According to DFT-r2SCAN, L21 Au2TiIn has a formation enthalpy of -0.34 eV per atom.
According to DFT-r2SCAN, Nb2Ga3 (P4/m) has a formation enthalpy of -0.33 eV per atom.
According to DFT-r2SCAN, Nb3W (Fm-3m) has a formation enthalpy of -0.02 eV per atom.
At the DFT-r2SCAN level, Nb2SnC MAX phase (P63/mmc) shows a formation enthalpy of -0.49 eV per atom.
At the DFT-HSE06 level, Cu3TaTe2S2 (Cmm2) shows a formation enthalpy of -0.58 eV per atom.
According to DFT-r2SCAN, In2AlSb3 (I-4m2) has a formation enthalpy of -0.25 eV per atom.
According to DFT-r2SCAN, ZrGeSi (Cmcm) has a formation enthalpy of -0.63 eV per atom.
According to DFT-r2SCAN, Rb2Li2GeO4 (P-1) has a formation enthalpy of -1.99 eV per atom.